BiNaS₂ (Fdd2, #43); PET-OMAD-S (machine-learned potential); V/N 23.2 Å³/atom